Calculated properties

## Cu(111) with adsorbed CH<sub>3</sub>C(O)CHC(O)CH<sub>2</sub>O
rev-vdW-DF2 results
minimum adsorbate–surface O–Cu distance: 2.00 Å
maximum C-C bond length within the adsorbate: 1.52 Å
longest C-O bond length in the adsorbate: 1.44 Å